Cr3Si-type AlMo₃, -2% strain applied along the [111] axis by EAM (force field) -> cell volume per atom 16.3 Å³ per atom